We ran PBEsol on the band of the Si-O stretch of OH bonded to Si (the higher in wavenumber of 2 such; one mode per cell) at the reacting site after the step O-Hf(C5H5)2Cl* + H2O → O-Hf(C5H5)2(OH)* + HCl (earlier: HfCp2Cl2 binds at O-H and loses Cl as HCl) on low-cristobalite SiO₂(101) (single-silanol coverage: 4.9 nm⁻²) (cell area 1.6 nm²) (remark: not checked against measurements; another conformer than in r2SCAN+rVV10; the product may have lower forms) and found that its IR band intensity per simulation cell (electric field along the surface normal) is 47 km/mol.
When Sr on Hf's site next to a vacancy of O in monoclinic HfO2 [P21/c] (on the O site with 3 Hf neighbours at a mean 2.08 Å, net spin 1 μB at charge -1 and 0 μB at charge -2) is calculated with HISS (remark: such barriers missed their lab check, and real ones can be far lower), the classical electron capture barrier at charge -1 from the configuration coordinate diagram is 0.00 eV and the Marcus-theory energy barrier to electron capture, initial charge -1 is 0.00 eV.